r²SCAN-D4//ωB97X-D3(BJ) run on the gas-phase ligand exchange Ir(C2H4)2Cp + AlH3 → IrH(C2H4)2 + AlH2Cp (remark: not checked against measurements; one step's saddle wasn't found in DFT) finished: relative enthalpy ΔH of the singlet TS in step 1 of 2 at 298 K (separated reactants as zero) = 17.9 kJ/mol